First-principles data

We ran r²SCAN on kesterite copper magnesium tin selenide and found that its ΔEf is -0.6 eV per atom.
We ran PBEsol on PbLa4Ti4O15 (P-3c1) and found that its ΔEf is -3.2 eV per atom.
We ran PBEsol on Zr6CuCd2 (P-62m) and found that its ΔEf is 0.0 eV per atom.
When mercury selenide (No. 164) is calculated with r2SCAN+D4, the ΔEf is -0.1 eV per atom. As measured, HgSe (F-43m) has a formation enthalpy of -43.3 kJ/mol, or -0.224 eV/atom.
We ran r²SCAN on Ni5Al6O14 (Cmmm) and found that its ΔEf is -2.4 eV per atom.
We ran r²SCAN on K2Pd (No. 139) and found that its ΔEf is 0.2 eV per atom.
When BaIInTe (No. 160) is calculated with r2SCAN+rVV10, the ΔEf is -1.3 eV per atom.
We ran r2SCAN+rVV10 on In3Ir5S12 (No. 9) and found that its ΔEf is -0.6 eV per atom.
We ran r²SCAN on Fe3Rh (Fm-3m) and found that its ΔEf is -0.1 eV per atom.
We ran r²SCAN on Ge3Li5 (No. 193) and found that its ΔEf is -0.2 eV per atom.
We ran r²SCAN on O5Si2Tl2 (No. 155) and found that its ΔEf is -2.3 eV per atom.
We ran r2SCAN+rVV10 on InPRb (No. 12) and found that its ΔEf is -0.5 eV per atom.
When BiScTe3 (Pnma) is calculated with HSE06+D3, the ΔEf is -0.8 eV per atom.
We ran r2SCAN+rVV10 on SSe3W2 (No. 187) and found that its ΔEf is -0.7 eV per atom.
We ran r²SCAN on In7SnO12 (Pa-3) and found that its ΔEf is -1.8 eV per atom.
When TlCuHfS3 (P21/m) is calculated with r²SCAN, the ΔEf is -1.2 eV per atom.